[HSE06] Zr6PtPd (100) (No. 139), 7.0 Å film (remark: doubtful: it includes the strain energy of another functional's geometry): surface energy = 1.7 J/m2
[PET-OMat-S (machine-learned potential)] Na6CdGe2 (010) (No. 12), 7.8 Å film: surface energy = 0.4 J/m2
[r2SCAN+D3(BJ)-ATM] dreyerite (BVO), (100) surface plane, 11.0 Å film: surface energy = 0.5 J/m2
[r2SCAN+rVV10] Cu2O3 (dicopper trioxide) (No. 43), (110) surface plane, 3.7 Å film: surface energy = 1.9 J/m2
[GGA-PBEsol] YCuSe2 (P3m1), (11-20) surface, 8.1 Å film: surface energy = 0.6 J/m2
[PET-MAD-S 1.6 (machine-learned potential)] γ-copper iodide (110) (No. 216), 6.3 Å film: surface energy = 0.1 J/m2
[HSE06] Rh5AgIn4 (P4/mmm), (101) surface, 6.2 Å film (remark: doubtful: it includes the strain energy of another functional's geometry): surface energy = 1.9 J/m2
[GGA-PBEsol] Hf4MoPd3 (110) (No. 123), 4.6 Å film: surface energy = 1.8 J/m2
[r2SCAN+D3(BJ)+SOC] Mg3Hf2TiN6 (100) (No. 12), 19.8 Å film (remark: doubtful: it includes the strain energy of another functional's geometry): surface energy = 1.6 J/m2
[r2SCAN+SOC] NbW3Mo8 (010) (No. 65), 9.4 Å film: surface energy = 3.6 J/m2
[SevenNet-0 (machine-learned potential)] vacancy-ordered double perovskite cesium hexabromotellurate (111), 6.3 Å film: surface energy = 0.0 J/m2
[SevenNet-0 (machine-learned potential)] CoPS (cobalt phosphosulfide) (No. 29), (100) surface plane, 8.0 Å film: surface energy = 0.6 J/m2
[MS-B86bl] Hf2PdNi3Al2 (P3m1), (11-20) surface, 10.2 Å film (remark: doubtful: it includes the strain energy of another functional's geometry): surface energy = 2.1 J/m2
[HISS] MgAl2GeO6 (C2/c), (110) surface, 12.5 Å film (remark: doubtful: it includes the strain energy of another functional's geometry): surface energy = 1.1 J/m2
[PET-OMat-S (machine-learned potential)] RhPt2Ni2Al5 (110) (No. 123), 4.2 Å film: surface energy = 1.5 J/m2
[HSE06] HfZrAsP (P-3m1), (11-20) surface, 9.2 Å film (remark: doubtful: it includes the strain energy of another functional's geometry): surface energy = 1.8 J/m2
[GGA-PBEsol] Ti3VC2Sb2 (11-20) (No. 156), 6.4 Å film: surface energy = 2.0 J/m2
[r²SCAN] SrCu2Se2 (11-20) (No. 164), 10.3 Å film: surface energy = 0.4 J/m2
[HSE06] WSi (P4/nmm), (100) surface, 11.0 Å film (remark: doubtful: it includes the strain energy of another functional's geometry): surface energy = 3.4 J/m2
[HSE06] PdZn3 (100) (No. 139), 7.5 Å film (remark: doubtful: it includes the strain energy of another functional's geometry): surface energy = 1.2 J/m2
[BEEF-vdW] Mg5Rh6Te (Cmmm), (010) surface, 13.1 Å film (remark: doubtful: it includes the strain energy of another functional's geometry): surface energy = 1.6 J/m2
[TM] NaCl-type uranium antimonide (001), 9.1 Å film (remark: doubtful: it includes the strain energy of another functional's geometry): surface energy = 0.8 J/m2
[GGA-PBEsol] ordered Cd0.8Hg0.2Se0.2Te0.8 (010) (No. 8), 6.8 Å film: surface energy = 0.3 J/m2
[PET-MAD-S 1.6 (machine-learned potential)] OsTe2 (Pnnm), (100) surface, 15.8 Å film: surface energy = 1.6 J/m2
[optPBE-vdW] CaTaGe (101) (No. 129), 3.6 Å film (remark: doubtful: it includes the strain energy of another functional's geometry): surface energy = 1.6 J/m2
[LDA] Pb2CdSnTe4 (110) (No. 99), 12.6 Å film (remark: doubtful: it includes the strain energy of another functional's geometry): surface energy = 0.2 J/m2
[GGA-PBEsol] Ti4AlC2S (11-20) (No. 187), 6.2 Å film: surface energy = 2.6 J/m2
[PET-OMat-S (machine-learned potential)] NbPtGe (001) (No. 62), 15.0 Å film: surface energy = 1.7 J/m2
[r²SCAN] In3AsSSe2 (Pmn21), (100) surface, 6.2 Å film: surface energy = 0.5 J/m2
[r²SCAN] YScSe2 (11-20) (No. 160), 9.6 Å film: surface energy = 1.0 J/m2
[GGA-PBEsol] WTiO4 (P21212), (100) surface, 11.6 Å film: surface energy = 1.3 J/m2
[r2SCAN+SOC] ZnInAsSe (11-20) (No. 160), 8.3 Å film (remark: doubtful: it includes the strain energy of another functional's geometry): surface energy = 0.5 J/m2